DFT results

Crystal  Symmetry  System  Method  Result
TiNiCo2Si2  Pmc21  1 + 1 superlattice  PBEsol  density of electronic states g(E) within roughly 0.4 eV on either side of the Fermi level 0.762 states/eV per atom
TaAgS$_{2}$  #186  -  PBE  density of electronic states g(E) within roughly 0.4 eV on either side of the Fermi level 0.174 states/eV per atom
Ru2RhNiAl4  Pmm2  -  PBEsol  density of electronic states g(E) within roughly 0.4 eV on either side of the Fermi level 0.320 states/eV per atom
CoRhNi$_{2}$Cu$_{2}$  #25  2 + 2 superlattice  PBE  density of electronic states g(E) within roughly 0.4 eV on either side of the Fermi level 1.229 states/eV per atom; spin polarization near the Fermi level -52.06 %; largest on-site spin moment 1.731 Bohr magnetons
Cd2MnNiS4  P3m1  2 + 2 superlattice  AM05  density of electronic states g(E) within roughly 0.4 eV on either side of the Fermi level 0.423 states/eV per atom; spin polarization near the Fermi level -20.94 %; largest on-site spin moment 4.264 Bohr magnetons
PdCuSnBi  #156  -  WC  density of electronic states g(E) within roughly 0.4 eV on either side of the Fermi level 0.406 states/eV per atom
TaVNb$_{2}$C$_{2}$N$_{2}$  #6  1 + 1 superlattice  revPBE  density of electronic states g(E) within roughly 0.4 eV on either side of the Fermi level 0.562 states/eV per atom
YAgMg  #194  -  PBE  density of electronic states g(E) within roughly 0.4 eV on either side of the Fermi level 0.791 states/eV per atom